DFT results

Compound & Space group & System & Method & Ionisation energy [eV] \\
\hline
RhAsO₄ (101) & #109 & terminated by half a layer of As over O, from the bulk band edges & HSE06 & 7.63 \\
Sr₂MgRhO₆ (101) & #87 & terminated by half a layer of Mg over O, from the bulk band edges & HSE06 & 5.02 \\